First-principles data

YPdBi2 (100) surface in P4/nmm, 6.9 Å film / DFT (PBEsol) / mean distance to the nearest neighbour: 2.945 Å / distance between the film's outermost nuclei: 5.168 Å / shortest distance between two atoms: 2.699 Å
lutetium orthotantalate (110) surface in C2/m, 11.3 Å film / r2SCAN meta-GGA / surface energy: 0.79 J/m2
W2VReS8 in Pmm2, neutral vacant W site (Va_{W}) (site 2 of 2), 24-atom cell, from the pure elements / DFT-LDA (remark: doubtful: it includes the strain energy of another functional's geometry) / formation energy: 6.70 eV
CrP2 in C2/m, (100) surface, 14.1 Å film / PBEsol+DMFT / computed band gap: 0.00 eV
LaGa2Al2 in I4/mmm, Sr substituting for La (Sr_{La}), 1 in 9 / r2SCAN meta-GGA / substitution energy: 0.68 eV
Ni2AgCuAl6 in P3m1 / HISS / density of states within about 0.4 eV of the Fermi level: 0.152 states/eV per atom
Pd4AuZn5 in P4/mmm, (110) surface, 8.1 Å film / r2SCAN meta-GGA / mean distance to the nearest neighbour: 2.616 Å / distance between the film's outermost nuclei: 6.240 Å / shortest distance between two atoms: 2.553 Å
Zn3SSe2 in P3m1 / DD-PBE0 / computed widest gap near the Fermi level: 2.593 eV / computed gap between filled and empty levels: 2.593 eV
MgScAg2F7 in Imm2, O substituting for F (O_{F}) (site 1 of 6), 1 in 28 / HSE06 hybrid DFT / lattice constant a: 7.515 Å / lattice constant b: 10.59 Å / lattice constant c: 7.843 Å / mean distance from the doped site to its 2 nearest neighbours: 2.089 Å / change in volume per atom: 0.174 %
BaMnFeAs2 (100) surface in I-4m2, 3.9 Å film / HSE06 hybrid DFT / density of states within about 0.2 eV of the Fermi level: 0.130 states/eV per atom / spin polarisation near the Fermi level: 100 % / largest spin moment on one atom: 4.158 μB
Rb3HCl2, (11-20) film, about 9 Å thick ({110} on the underlying cubic axes), with K for the outermost Rb / DFT (PBEsol) / ionization potential: 3.86 eV
ordered Cd0.4Zn0.6S0.4Te0.6 in Cm, In substituting for Cd (In_{Cd}) (next to 4 Te), 1 in 6 / DFT (PBEsol) (remark: doubtful: the moment doesn't fit the electron count, so bands are partly filled on this k-mesh) / net spin moment of the cell: 0.730 μB / largest spin moment on one atom: 0.117 μB
Ga5N4P in R3m / mTASK / density of states within about 0.4 eV of the Fermi level: 0.034 states/eV per atom
Al7P2As3Sb2 in R3m, neutral vacant P site (Va_{P}) (site 2 of 2), 56-atom cell, from the pure elements / optB86b-vdW (remark: doubtful: it includes the strain energy of another functional's geometry) / formation energy: 3.05 eV
Mn2CoZn in F-43m, (110) surface, 8.0 Å film / HSE06 hybrid DFT / magnetic moment: 2.36 μB/atom
Gd2BiO2 (100) surface in I4/mmm, 7.7 Å film / HSE06 hybrid DFT / largest spin moment on one atom: 6.928 μB
PdAuSnBi (11-20) surface in P3m1, 4.3 Å film / SCAN+rVV10 / density of states within about 0.2 eV of the Fermi level: 0.495 states/eV per atom
ordered Cd0.4Hg0.6Se0.4Te0.6 in Cm / DFT (PBEsol) / volume: 32.1 Å³/atom
Ta2CN in Cmc21, B substituting for N, 1 in 8 / HSE06 hybrid DFT (remark: doubtful: it includes the strain energy of another functional's geometry) / substitution energy: 3.67 eV
Y3MnAl3Si2 (10-10) surface in P-62m, 17.7 Å film / HSE06 hybrid DFT (remark: not the ground state; doubtful) / work function: 2.90 eV
K2AgVS4 in C2/c, neutral antisite K on the Ag sublattice (K_{Ag}), 32-atom cell, from the pure elements / DFT (PBEsol) (remark: doubtful: it relaxed to a cell whose proportions differ from the given one's by over 8%) / formation energy: -0.76 eV
Ga4NP3 in R3m, Si substituting for P (Si_{P}) (site 2 of 3), 1 in 12 / DFT (PBEsol) / substitution energy: 1.66 eV
AgIn4AlTe8 in P-42m / DFT (PBEsol) / elastic constant C13: 20.90 GPa / elastic constant C33: 37.00 GPa / elastic constant C44: 18.02 GPa / Poisson's ratio (Hill average): 0.281
ordered Sb2Te0.5Se2.5 in Cm / BEEF-vdW / bulk modulus: 16 GPa